First-principles data

| compound | space group | system | method | remark | result |
|---|---|---|---|---|---|
| Mo(110) with its terrace covered by 5.4 Cl per nm² | - | etch step *MoOCl + *Cl → MoOCl2(g) (the Mo is an adatom, and takes Cl from the terrace), 1.12 nm² cell | r2SCAN+rVV10 | not checked against measurements; the open-shell product is less sure | reaction energy to the separated products 4.93 eV; E_des(product) 4.70 eV |
| amorphous InGaZnO_x (In/Ga/Zn molar ratio 1/2/1) | - | O atom (bonded to 2 Ga and 1 Zn; 3.31 Å from the defect) at an O vacancy (charge +2; the missing O was bonded to 1 Ga and 3 Zn; nearest metals Zn at 2.2 Å, Zn at 2.4 Å, Ga at 2.7 Å, Zn at 2.9 Å and In at 3.5 Å) | LAK on r2SCAN geometries | such values missed their lab check; a learned potential made the glass | ¹⁷O NMR quadrupolar coupling parameter C_Q 4.29 MHz |
| amorphous In-Ga-Zn oxide (In:Ga:Zn = 2:2:1) | - | O atom (bonded to 1 In, 1 Ga and 1 Zn at 1.84 to 2.08 Å), defect-free, quenched sample 1 | DFT (r2SCAN) | such values missed their lab check; a learned potential made the glass | ¹⁷O NMR quadrupolar coupling parameter C_Q 4.79 MHz; electric field gradient asymmetry parameter 0.40 |
| α-quartz SiO2(10-10) with 7.6 vicinal silanols per nm² | - | surface O atom (bonded to Si, and to Si of the adsorbate; accepting an H bond from O; 0.2 Å below the adsorbate-free surface's top heavy atom) beside the adsorbed product of the step O-H* + SiMe3(NMe2) → O-SiMe3* + HNMe2, coverage 0.76 per nm² | PBEsol ΔSCF on r2SCAN+rVV10 geometries | its lab check passed, but had no case like this; the product may have lower forms | O 1s core-electron binding energy (CEBE) from the adsorbate-free substrate's vacuum level on a scale anchored to one measured line 537.79 eV; O 1s CLS relative to the substrate component -0.29 eV |
| [Ni(C2H6O2)(H2O)4]²⁺ dissolved in water | - | octahedral, triplet, ligand bound by 2 alcohol OH, protonated at coordinated alcohol O ×2; ligand, in any protonation state: ethylene glycol | ωB97M-V/SMD//B3LYP-D4 with no outer waters | - | E(HOMO) -11.069 eV; LUMO energy (may be a diffuse state) 0.415 eV; continuum solvation energy -880.2 kJ/mol; dipole moment about the center of mass 5.49 D |
| amorphous Ga-Zn-O with Ga:Zn = 1:5 | - | O atom (bonded to 1 Ga and 2 Zn; 3.35 Å from the defect) at interstitial H (charge -1; as a hydroxyl; nearest metals Zn at 2.3 Å, Zn at 2.4 Å, Ga at 2.5 Å, Zn at 2.5 Å and Zn at 2.6 Å) | LAK on r2SCAN geometries | such values missed their lab check; a learned potential made the glass; it may ionize in a larger cell; metals trap two of the electrons, and in HSE06 such forms are almost never as stable as charge +1; includes a lasting rearrangement of the glass; the sign means little, as η is near 1 | ¹⁷O NMR quadrupolar coupling parameter C_Q -3.30 MHz |
| the aqueous cleavage of the Si-Ge bond of SiH(GeH3)(SiH3)-GeH3 (a cluster model of SiGe) by F⁻ | - | 3 further explicit waters, etchant at 1 mol/L, associative path | ωB97M-V/C-PCM//B3LYP-D4 | this method missed its lab check; no saddle was found, so a constrained structure stands in for it | ΔG‡(TS2) with respect to the separated reactants for Si–Ge bond scission at 25 °C 73.7 kJ/mol |
| oxygen-deficient Lu-doped rutile TiO2 (2 Ti-site Lu and 1 O vacancy in 16 f.u.) | - | lowest arrangement found, stress-free, space group P1, the ideal rutile cell's axes a ≤ b | PBEsol on r2SCAN+rVV10 geometries | not checked against measurements; the rutile cell can't hold a distortion that may lower it | ⟨Z*aa⟩ of Ti 5.64 e; average Born dynamical charge of Ti along b 5.63 e; mean cc component of the Born effective charge tensor of Ti 6.77 e; ⟨Z*aa⟩ of Lu 4.14 e; average Born dynamical charge of Lu along b 4.13 e; mean cc component of the Born effective charge tensor of Lu 4.83 e |
| added Cu atom in a-SiO2 | - | charge -1, Fermi level at mid-gap, mean over cells' lowest sites | DFT (r2SCAN) | not checked against measurements; a learned potential made the glass | E_sol (ref. bulk Cu) 4.26 eV; formation energy with μ_Cu set to the energy of an isolated Cu atom 0.36 eV |
| amorphous InGaZnO_x (In/Ga/Zn molar ratio 1/1/2) | - | O atom (bonded to 2 Ga and 1 Zn at 1.84 to 2.00 Å) (the higher in coupling of 2 such), defect-free, quenched sample 5 | HSE06 on r2SCAN geometries | such values missed their lab check; a learned potential made the glass | ¹⁷O NMR quadrupolar coupling parameter C_Q 5.84 MHz |
| magnesium monoxide (MgO) | Fm-3m, No. 225 | Be incorporated on the Mg sublattice, neutral, Be relaxed off the site | DFT (r2SCAN) | - | beryllium–oxygen separation (3 closest O atoms neighbouring Be or its initial position) 1.67 Å; longitudinal force constant between Be and each of the 3 nearest O atoms neighboring it or its starting site 3.4 eV/Å²; beryllium–oxygen separation for the 4th to 6th nearest O atoms in the combined coordination environment of Be and its original site 2.53 Å; stretching constant k(Be–O) for the 4th–6th nearest O among atoms neighboring Be or its starting site -2.6 eV/Å² |
| hydroxylated monoclinic HfO2(-111) with 2.3×10¹⁴ terminal and 2.3×10¹⁴ bridging OH/cm² | - | etch step *Hf + *OH + HI(g) → *Hf-I + H2O(g) (HI turning OH into H2O), 1.31 nm² cell | r2SCAN+rVV10 | not checked against measurements; no saddle was found; the barrier from the intact adsorbed state is unknown | ΔE‡ relative to the initial state 0.00 eV; max_(i<j) (Ej − Ei) along the reaction path, including desorption 1.25 eV |